Computed values

SiCl4* on CoSi2(111) (Si-terminated) with 5.4 Co per nm² pre-adsorbed (cell cross-section 1.12 nm^2) was studied in RPBE//rev-vdW-DF2 (remark: the same calculation in rev-vdW-DF2 missed its lab check on clean surfaces; it binds differently on the clean surface), where its change in adsorption energy relative to the clean surface (positive = weaker binding) equals -0.07 eV.